Calculations on the reaction H* + Br* → HBr(g) (recombinative desorption) at the two atoms of one dimer (Si-H and Ge-Br) on 2×1-reconstructed Si(001), otherwise H-terminated (2.36 nm² cell) with ωB97M-V//r²SCAN+rVV10 (remark: r2SCAN+rVV10 missed its lab check on barriers; the saddle may be that of another motion) yield a reaction barrier of 2.53 eV, a reverse activation energy from the adsorbed products of 0.01 eV and a max(Ej − Ei) over all states i and later states j of the reaction path, including the desorbed state of 2.78 eV.

Calculations on the removal of one surface atom as AlCl3(g) on initially bare (10-10)-oriented AlN after a surface uptake of 3.2 × 10¹⁴ HCl/cm² (0.93 nm² cell) with rev-vdW-DF2//r²SCAN+rVV10 (remark: not checked against measurements; an upper bound) yield an E_rem, lowest value among the sites found, any ligands sourced from the surface of 7.07 eV.

Calculations on substitutional Ge on the Zr site in baddeleyite (ZrO2) (charge -2, atom: O with 3 Zr at 2.10 to 2.16 Å and 1 Ge at 2.70 Å, 2.7 Å from the defect) with r2SCAN meta-GGA yield a net Bader charge on O in the ground state of -1.32 e and an O Bader charge variation ΔQ with respect to the perfect lattice of 0.04 e.

Calculations on Pca2₁ HfO2 with 3.12% Nb on cation sites and 1.56% N on anion sites (stress-free, one quasi-random Hf31NbO63N cell, uniform polarization reversal through the tetragonal structure) with GGA-PBEsol (remark: the same calculation in r2SCAN+rVV10 missed its lab check; real films switch at far lower fields) yield a theoretical intrinsic coercivity from the steepest slope of the polarization-reversal path, forward of 20.2 MV/cm and a homogeneous-switching coercive field from the path's steepest slope, backward of 20.8 MV/cm.

Calculations on one K atom on free-standing monolayer 1T-TiS2 with two S vacancies, one in each face and as close as they can be with rev-vdW-DF2 on r²SCAN+rVV10 geometries (remark: the same calculation in r2SCAN+rVV10 missed its lab check; the empty opening is metastable) yield a saddle-point energy for passing through, measured from the free-atom limit of -0.59 eV and a transition-state energy of through-layer migration, adatom on the pristine layer as reference of 2.62 eV.

Calculations on CaZn2 (Imma) (r2SCAN structure, axes a < b < c) with HSE06 + Boltzmann transport with a constant mean free path (remark: not checked against measurements) yield a transverse orbital magnetoresistance Δρ/ρ at Bλ = 100 T nm (averaged over three axes) of 3.0 %, a transverse orbital magnetoresistance Δρ/ρ at Bλ = 1000 T nm (averaged over three axes) of 57 %, a longitudinal orbital MR (three-axis average, field × mean free path = 100 T nm) of 2.0 % and a longitudinal orbital MR (three-axis average, field × mean free path = 1000 T nm) of 27 %.

With optB88-vdW//r²SCAN+rVV10, we obtain for tricarbonyl(trimethylenemethane)ruthenium adsorbed on a full inhibitor layer of aniline (bound by aniline → C6H6N* + ½ H2; 2.0 per nm²) on clean (110) surface of tungsten (1.48 nm² cell) (remark: not checked against measurements; the adsorbed molecule has taken so much charge that it has all but reacted) an E_ads of the molecule (negative = bound) of -4.31 eV.

Calculations on substitutional Cl in diamond (C) (charge -2, spin 1/2, about Cs symmetry, nucleus: C with 4 C at 1.53 to 1.55 Å, 2.35 Å from the atom with the most spin) with DD-PBE0 on HSE06 geometries yield an A_iso(¹³C) of 16.4 MHz, a dipolar part of the ¹³C hyperfine interaction, (A∥ − A_iso)/2 of 1.20 MHz and a net spin within the atom's Voronoi cell of 0.015 electrons.